{"compound": "amorphous Al₂O₃ film on amorphous In₃GaZn₂O₈", "system": "O vacancy (charge +2; 5.2 Å into the amorphous In3GaZn2O8 from the interface; nearest its centre are Zn at 1.7 Å, O at 1.8 Å and Zn at 2.1 Å) in a stack", "method": "PBEsol on HSE06 geometries", "remark": "atoms' shifts narrowly missed their lab check; one small model of the interface; includes a wider rearrangement of the stack", "initial-state Zn 2p binding-energy shift caused by the defect (one atom 1.7 Å from the defect's centre) [eV]": 0.55, "initial-state O 1s binding-energy shift caused by the defect (one atom 1.8 Å from the defect's centre) [eV]": 0.21, "initial-state Zn 2p binding-energy shift caused by the defect (one atom 2.1 Å from the defect's centre) [eV]": 0.50, "initial-state O 1s binding-energy shift caused by the defect (one atom 2.4 Å from the defect's centre) [eV]": 0.62, "initial-state O 1s binding-energy shift caused by the defect (one atom 2.5 Å from the defect's centre) [eV]": 0.70, "initial-state In 3d binding-energy shift caused by the defect (one atom 2.6 Å from the defect's centre, the lower in value of 2 sorts there) [eV]": 0.19}